Simulation summary

Fe3CoPt8 (space group P2/m)
functional: r2SCAN meta-GGA
remark: not the ground state; doubtful: it includes the strain energy of another functional's geometry
E_form: -0.3 eV atom⁻¹

ScVBr₆ (space group P3̄1m)
functional: optB88-vdW
DOS within ~0.2 eV of EF: 0.738 states/eV per atom
spin polarization ratio near the Fermi energy: 100 %
maximum local spin moment: 1.901 μ_B